First-principles data

Q: What does DFT-HSE06 give for a S-for-O substitution (S_O) (site 1 of 4) in O₈Si₃Zn₂ (C2/m, no. 12) (1 in every 24 substituted)?
A: The computed largest energy gap near the Fermi level is 4.797 eV and the computed highest occupied to lowest unoccupied eigenvalue gap is 4.797 eV.

Task: estimate the v2-sregTM result for a Be-for-Mg substitution (Be_Mg) (4-fold site) in majindeite (Mg₂Mo₃O₈) (1 in every 4 substituted) (remark: doubtful: this method may have relaxed the cell to another structure than the given one).
Answer: computed largest energy gap near the Fermi level 0.920 eV and computed highest occupied to lowest unoccupied eigenvalue gap 0.920 eV

Q: What does mBJ give for a neutral Sn-site vacancy (V_Sn) in I₃InSn (R3̄, no. 148) (cell size N_atoms = 30)?
A: The computed largest energy gap near the Fermi level is 1.080 eV and the computed highest occupied to lowest unoccupied eigenvalue gap is 0.915 eV.

Q: What does DFT-r2SCAN give for a neutral O vacancy (5-fold site) in LiBa4Ta3O12 (Im-3m) (40-atom cell) (remark: doubtful: the moment doesn't fit the electron count, so bands are partly filled on this k-mesh)?
A: The computed largest energy gap near the Fermi level is 2.444 eV and the computed highest occupied to lowest unoccupied eigenvalue gap is 0.000 eV.